Calculated properties

wurtzite MgS, initial structure: wurtzite / DD-RSH-CAM / calculated band gap: 5.37 eV
Au₂MgTa in I4/mmm, no. 139, fixed MgTaIr₂ cell / HSE06 / calculated band gap: 0.00 eV
TaN in P-62m / HISS+SOC / calculated band gap: 0.00 eV; vs observed: band gap = 0 eV (ε, hexagonal, a metal, no gap)
Cl₃FRb₂V in Immm, no. 71, uniaxially strained by +2.4% along [001] / PBEsol+DMFT (remark: not the ground state) / calculated band gap: 2.66 eV
Cl₂O₂S in Fdd2, no. 43, at 4 GPa / SOGGA / calculated band gap: 3.89 eV
As₄Ga₃In₂Sb in R3m, no. 160, (0001)-plane biaxial strain: +2%, cell clamped out of plane / r2SCAN+SOC / calculated band gap: 0.00 eV
zincite (OZn), (101̄0)-plane biaxial strain: +1.6%, cell clamped out of plane / r2SCAN / calculated band gap: 1.14 eV; vs observed: unstrained OZn (P63mc): band gap = 3.3 eV (298 K)
SrAuZn2Ga in Imm2, on the lattice of SrCuZn2Ga / PBEsol / calculated band gap: 0.00 eV
Br₂HY in P6₃/mmc, no. 194, -1.2% biaxial strain parallel to (0001) / r2SCAN+D3(BJ) / calculated band gap: 4.01 eV
Zr2GaC in R3m / WC / calculated band gap: 0.00 eV
Rb2PdS2 in Immm / PBE0 / calculated band gap: 2.99 eV
NbIr5Al4 in P4/mmm / HSE06 / calculated band gap: 0.00 eV